At the WC level, neutral scandium on the indium site (ScIn) in ScIn (space group P4/mmm) (Sc-rich case, periodic cell with 32 atoms) (remark: doubtful: it includes the strain energy of another functional's geometry) shows a defect formation energy of -0.14 eV.
According to r²SCAN, a substitutional gallium impurity at the cobalt site (GaCo) in Mn₂CoAl (space group F-43m) (substitution level 1/8) (remark: doubtful: the run may have ended in a false, metastable or unconverged electronic or spin state) has a substitution energy of 0.53 eV.
According to r²SCAN, neutral hydrogen at an interstitial site (Hᵢ) in IrPd₃Ni₄Si₈ (space group Cm) (32-atom supercell) has a largest shift of a host atom of 0.161 Å.
At the WC level, neutral interstitial carbon (Cᵢ) in Ti₄AlSiC₂ (space group P-6m2) (32-atom supercell) shows a density of states within about 0.4 eV of the Fermi level of 0.437 states/eV per atom.
According to PBEsol, the (100) face of Cd₄SSe₂Te (space group I-42m) (9.2 Å thick film) (remark: doubtful: the cell's symmetry or starting geometry may have kept it from a lower structure) has an ionization potential of 4.74 eV.
At the PBEsol level, Ta2WMo8 (space group C2/m) shows a density of states within about 0.4 eV of the Fermi level of 0.514 states/eV per atom.
According to MS-PBEl, the (110) face of HfPdAgAl (space group F-43m) (9.1 Å thick film) has a surface energy of 1.46 J/m².
At the PBEsol level, Ba₂SrCa (space group F-43m) shows a bulk modulus of 11 GPa.